DFT results

Formula  Symmetry  Case  Method  Remark  Specific surface energy [J/m²]
Ti3Ga  Pmmn  (100) surface, 9.2 Å film  CHGNet 0.3.0 (machine-learned potential)  -  1.1
(010)-oriented Sn2Au3Pd4 surface  C2/m  4.1-Å-thick slab  r²SCAN+D3(BJ)  doubtful: it includes the strain energy of another functional's geometry  1.5